PBEsol gives the Nᵢ⁰ defect in Sc₈CN₃S₃ [R3̄m] (30-atom host supercell, chemical potentials taken from the elemental phases) a formation energy of -2.91 eV.

HSE06 predicts that the V_{Te}⁰ defect (next to 1 Ag and 3 Ni) in AgNi₅Te₈ [I4̄m2] (28-atom host supercell, chemical potentials taken from the elemental phases) (remark: doubtful: it includes the strain energy of another functional's geometry) has a formation energy of 0.40 eV.

N12 gives the V_{Au}⁰ defect (site 2 of 3) in NiAu₅Cu₆ [Cmmm] (36-atom host supercell, chemical potentials taken from the elemental phases) (remark: doubtful: it includes the strain energy of another functional's geometry) a formation energy of 1.75 eV.

r2SCAN gives the V_{Mn}⁰ defect in NaMnSi₂O₆ pyroxene (40-atom host supercell, chemical potentials taken from the elemental phases) a formation energy of 7.03 eV.